Calculated properties

r²SCAN on r²SCAN+rVV10 geometries run on amorphous Si36N22C28H54 (SiCN:H, [H] = 39 at.%), reaction Si-CH3 + HBr → Si-Br + CH4 of one molecule with one Si-CH3 bond, mean over 3 typical bonds (remark: the same calculation in r2SCAN+rVV10 missed its lab check on reaction energies; the glass is a bond-switching model) finished: reaction energy (from the free gas and the empty glass, with the by-product removed to the gas, negative if favourable) = -1.19 eV
r²SCAN on HSE06 geometries run on diamond cubic Si [Fd-3m], Ge on Si's site next to Zn on Si's site, charge +1, spin 3/2, about C3v symmetry, nucleus: Zn with 3 Si at 2.44 to 2.45 Å and 1 Ge at 2.49 Å, part of the defect and with the most spin (remark: the ground state is unsure; probably depends on the cell's size; sensitive to the k-mesh; the isotropic part lacks core polarization) finished: isotropic ⁶⁷Zn hyperfine coupling a = -13.5 MHz, axial ⁶⁷Zn hyperfine coupling b (A∥ = a + 2b) = 0.05 MHz
r²SCAN-D4/SMD//B3LYP-D4 with no outer waters and a literature proton hydration energy run on reaction [Hf(OH)4(H2O)2] + HSO3⁻ + H⁺ ⇌ [Hf(SO3)(OH)2(H2O)3] + H2O in aqueous solution, ligand, in any protonation state: sulfite (remark: not checked against measurements, and ωB97M-V/SMD's mean absolute error on binding constants is 8.1 log units) finished: log10 of the equilibrium constant at 25 °C = 9.1
r²SCAN with semicore states run on amorphous InGaZnO_x (In/Ga/Zn molar ratio 10/1/1), O atom (bonded to 4 In at 2.15 to 2.26 Å), defect-free, quenched sample 1 (remark: such values missed their lab check; a learned potential made the glass) finished: quadrupole coupling C_Q of ¹⁷O = 1.79 MHz